DFT results

1. orthorhombic Mn2CuAl (Pmmm): GGA-PBEsol net spin moment 1.36 μB per atom
2. orthorhombic Zr5CrN6 (Pmmm): GGA-PBEsol net spin moment 0.21 μB per atom
3. triclinic V4Cr3AgO12 (P1): r²SCAN net spin moment 0.75 μB per atom
4. chromium diselenide (CrSe2), 2D slab, +2% in-plane uniaxial strain perpendicular to the shortest lattice vector: r²SCAN net spin moment 0.78 μB per atom